DFT results

compound & space group & system & theory & remark & result \\
\hline
Mn4 Rh1 & I4/m & transition: Néel & PBE linear response & - & Weiss constant θ from linear-response J$_{ij}$ -2677 K \\
K2 P2 Ti1 & I$\bar{4}$2d & - & r2SCAN & - & volume 27.4 Å³/atom \\
LaCuO2 & P4/nmm & - & r2SCAN & - & formation energy per atom -2.16 eV per atom \\
Ca2 La1 O6 Ru1 & P2$_1$ & - & a study of an altermagnet's splitting in HSE06 (with r2SCAN's k-mesh correction) & from a coarse k-mesh & average altermagnetic splitting ⟨ΔE⟩ from HSE06 0.022 eV \\
Cs4CrSiP4 & P-1 & - & r2SCAN+rVV10 & - & magnetic moment per atom 0.00 μB/atom \\
As2 Co1 Cs2 Na1 & C2/m & - & r2SCAN & - & computed smallest valence-to-conduction band separation at the same k-point 0.15 eV \\
Ba1 O6 Pt2 Sr1 & P3m1 & - & r2SCAN & - & volume 15.2 Å³/atom \\
Cd4ZnFe2O7 & C2/m & - & r2SCAN+U & - & formation energy per atom -1.35 eV per atom \\
Ga1 H3 Na1 & P2$_1$/c & - & r2SCAN & - & average E$_{des}$ (full H$_2$ desorption) 0.38 eV per molecule; total releasable H$_2$ content by weight 3.16 % \\
Mn1 O2 Rb1 & Pmn2$_1$ & - & r2SCAN+U+rVV10 & - & density 4.97 g/cc; signed distance to the hull of all other phases (positive above) 51 meV/atom \\
Hg1 Mg2 Po4 Zn1 & I$\bar{4}$ & - & HSE06 & - & computed electronic band gap 0.72 eV \\
Au2 C4 Cs2 N4 Pt1 & P$\bar{1}$ & - & r2SCANh & - & volume 22.9 Å³/atom \\
Bi2 La2 Pd1 Pt1 & I$\bar{4}$2d & - & r2SCANh & - & computed electronic band gap 0.42 eV \\
Au5 In1 & R32 & - & r2SCAN & - & bulk modulus K 137 GPa \\
F6 Hf1 Sn1 & C2/m & - & r2SCAN+rVV10 & - & density 5.70 g/cc; signed distance to the hull of all other phases (positive above) 96 meV/atom; crystal binding energy relative to isolated atoms 5.33 eV per atom \\
Cr1 Se3 Y1 & Pnma & - & r2SCAN & - & magnetic moment per atom 0.60 μB/atom \\
Cu1 Fe1 La2 O6 & R$\bar{3}$ & - & r2SCAN+U & - & magnetic moment per atom 0.70 μB/atom \\
F6 Fe1 Lu1 & Fm$\bar{3}$m & - & r2SCAN+U & - & volume 16.8 Å³/atom \\
K3 Li1 O12 Sb4 & R3 & - & r2SCAN & - & computed electronic band gap 2.50 eV \\
Si2(CN2)N2 & Aea2 & - & r2SCAN & - & volume 13.2 Å³/atom \\
Ba1 F4 Mg1 & Cmc2$_1$ & - & PBE0 & - & magnetic moment per atom 0.00 μB/atom \\
Au1 Li1 Se4 & P2$_1$/m & - & r2SCAN+rVV10 & - & formation energy per atom -0.39 eV per atom \\
Cr1 N5 Ti1 V3 & Imm2 & - & PBE & - & bulk modulus K 322 GPa \\
Al2 Cs1 F8 Rb1 & P4/mmm & - & r2SCAN & - & formation energy per atom -3.61 eV per atom \\